Computed values

Compound	Space group	Case	Theory	Remark	Result
orthorhombic B6C	Cmcm, #63	-	r2SCAN+rVV10//rev-vdW-DF2	not checked against measurements	enthalpy of formation at 298 K (harmonic approximation) -0.047 eV atom⁻¹
Si(111) terminated with one Cl per outermost Si atom	-	etch step (*Si)2SiCl2 + HCl(g) → (*Si)SiCl3 + *SiH (HCl breaking the Si-Si back bond; once the site has reacted with 1 HCl), 1.15 nm² cell	ωB97M-V//r2SCAN+rVV10 with a CCSD(T) cluster correction	r2SCAN+rVV10 missed its lab check on barriers; includes the strain of a crowded layer	forward activation barrier starting from the adsorbed reactant 3.11 eV; saddle-point energy relative to the separated reactants 2.95 eV; activation energy of the reverse reaction 2.85 eV; overall barrier (largest rise from any state to a later one) 3.11 eV
anatase TiO2 with 1 Y for Ti and 1 V for Ti in 8 formula units	-	lowest arrangement found, stress-free, space group Cm	r2SCAN+rVV10	not checked against measurements; functionals give different space groups	average Ti bond length 1.937 Å; shortest Ti bond length 1.794 Å; effective coordination number of Ti 5.7; maximum displacement of titanium atoms from their ideal sites 0.24 Å; average Y bond length 2.226 Å; shortest Y bond length 2.170 Å
Si(001)-(2×1):H surface, apart from the reacting sites	-	reaction B2H6(g) → BH3* + BH3(g) (dissociative adsorption) at the two atoms of one dimer (bare Ge and bare Ge), 2.36 nm² cell	r2SCAN+rVV10	-	interatomic distance of the newly created B-Ge bond in the reaction product 2.12 Å
methylated a-SiO2 slab modeling SiOCH, bearing 2.8 Si-CH3 groups and 1.4 OH groups per nm²	-	reaction AcOH → OAc* + H* (by O-H scission, opening one of the surface's Si-O bonds; AcOH = acetic acid), 1.45 nm² cell, gas at 10 Pa	transition-state theory on r2SCAN+rVV10	this method missed its lab check on sticking probabilities; a lower, reacted state exists; one patch of a glass that a learned potential made; the product can fall back, so it assumes a further step that takes 1 s; the slab may have a lower form; with estimated vibrations	lg(r_net / s⁻¹) per site, competing pathways excluded, T = 150 °C -13.8; lg(r_net / s⁻¹) per site, competing pathways excluded, T = 250 °C -13.9; lg(r_net / s⁻¹) per site, competing pathways excluded, T = 350 °C -14.0; lg(r_net / s⁻¹) per site, competing pathways excluded, T = 450 °C -14.0
bond cleavage in TaBr5* yielding TaBr4* + Br* on ε-TaN(10-11) terminated by N atoms	-	-	rev-vdW-DF2	it probably has a faster way to split; a reactant or product has no intact minimum	length of the breaking Ta-Br bond in the transition state 2.90 Å; abs(ν_imag) at the TS, rigid slab 24 1/cm; q_Bader(ads) at the TS -1.14 e
isolated neutral Zn–Hf atom pair	-	lowest electronic state found	scalar-relativistic r2SCAN	-	HOMO eigenvalue at an interatomic distance of 1.4 Å -4.27 eV; HOMO eigenvalue at an interatomic distance of 1.5 Å -4.21 eV; HOMO eigenvalue at an interatomic distance of 1.6 Å -3.98 eV; HOMO eigenvalue at an interatomic distance of 1.8 Å -3.66 eV; HOMO eigenvalue at an interatomic distance of 2 Å -3.49 eV; HOMO eigenvalue at an interatomic distance of 2.2 Å -4.36 eV
the gas-phase addition WOCl4 + SiH4 → W(SiH3)(OH)Cl4	-	-	transition-state theory with Eckart tunneling on ωB97M-V//ωB97X-D3(BJ)	not checked against measurements; may be far slower at low pressure	log₁₀ reaction probability per collision (100 °C, high-pressure limit) -32.0; log₁₀ reaction probability per collision (200 °C, high-pressure limit) -26.3; log₁₀ reaction probability per collision (300 °C, high-pressure limit) -22.4; log₁₀ reaction probability per collision (400 °C, high-pressure limit) -19.6
PtAl	P213	Al vacancy	PBEsol + transition-state theory with r2SCAN vibrations	the same calculation in r2SCAN missed its lab check on diffusion in compounds	base-10 logarithm of the defect diffusivity in cm²/s at 300 °C -11.2
Si2N2O in the amorphous state	-	one H2O molecule, at one cell's bottleneck, in a ring of 7 Si, 5 N and 2 O atoms, centred 1.79 Å from the nearest atom of the undisturbed glass, closest contact H to O 1.42 Å, at the transition state	r2SCAN+rVV10	a learned potential made the glass; for the intact gas, which may also react with the glass	rigid-host harmonic ω_max of the guest 3510 1/cm; 2nd highest harmonic vibrational wavenumber of the guest in the rigid glass 2590 1/cm; 3rd largest harmonic wavenumber of the guest species with the host immobilized 1620 1/cm; 4th highest harmonic frequency from the guest-only partial Hessian 1220 1/cm; 5th highest harmonic frequency from the guest-only partial Hessian 970 1/cm; 6th highest harmonic frequency from the guest-only partial Hessian 670 1/cm
isolated neutral Se–Nb atom pair	-	lowest electronic state found, classical scattering by the repulsive part of the potential, by centre-of-mass energy	scalar-relativistic Hartree-Fock	not checked against measurements	transport cross section at 100 eV 4.74 Å²; transport cross section at 300 eV 2.90 Å²; transport cross section at 1000 eV 1.52 Å²; transport cross section at 3000 eV 0.811 Å²
alpha-AlF3	R-3c	As on Al's site	r²SCAN	-	arsenic Bader net charge at a total defect charge of +2 3.35 e; arsenic Bader net charge at a total defect charge of 0 2.16 e; arsenic Bader net charge at a total defect charge of -1 1.51 e; arsenic Bader net charge at a total defect charge of -2 0.80 e; arsenic Bader net charge at a total defect charge of -3 0.11 e
θ-aluminium oxide	-	N substitutional on O (N(O)), charge 0, spin 1/2, on the O site with 3 Al at a mean 1.79 Å, about Cs symmetry, nucleus: N with 3 Al at 1.82 to 1.91 Å, part of the defect and with the most spin	PBEsol on HSE06 geometries	-	isotropic hyperfine parameter A_iso of ¹⁴N 18.6 MHz; nitrogen-14 anisotropic hyperfine parameter (A∥ − a)/2 36.3 MHz; ¹⁴N nuclear quadrupole coupling constant 5.15 MHz; ∫(ρ↑ − ρ↓) dV over the atom's Voronoi cell 0.779 electrons
amorphous indium gallium zinc oxide with an atomic ratio of In:Ga:Zn = 2:1:3	-	O atom (bonded to 2 In and 2 Zn; 3.00 Å from the defect) at an O vacancy (charge +2; the missing O was bonded to 1 In, 1 Ga and 2 Zn; nearest metals Zn at 2.1 Å, Zn at 2.1 Å, In at 2.4 Å, Ga at 2.6 Å and In at 3.0 Å)	r²SCAN	not checked against measurements; a learned potential made the glass; without the cell's charged background, about 0.2 eV higher per unit of positive charge; with the core hole its sign may differ	initial-state ΔBE(O 1s) vs. the O mean in the defect-free film -0.02 eV; initial-state ΔBE(O 1s) vs. the same atom without the defect 0.30 eV
isolated neutral C–Pb atom pair	-	lowest electronic state found, relative to the separate atoms	scalar-relativistic PBE0	not checked against measurements	interaction potential at an internuclear distance of 0.5 Å 808.3 eV; interaction potential at an internuclear distance of 0.6 Å 455.3 eV; interaction potential at an internuclear distance of 0.7 Å 264.3 eV
trimethyl(pyrrolidino)silane adsorbed on β-Si3N4(0001) with 6.0 F and 6.0 NH per nm²	-	coverage 0.67 per nm², intact	HSE06-D3//r2SCAN+rVV10	not checked against measurements	adsorption energy E_ads (negative = exothermic) -0.63 eV